{"compound": "film of TaN (10-10) [P-62m] on Ba2ZnO3 (010)", "method": "r2SCAN+rVV10", "remark": "this method failed a lab check: work of separation", "work of separation W_sep [J m⁻²]": 1.61}
{"compound": "film of PdCoO2 (01-12) on InSb (100)", "method": "r2SCAN+rVV10", "remark": "this method failed a lab check: work of separation", "work of separation W_sep [J m⁻²]": 1.18}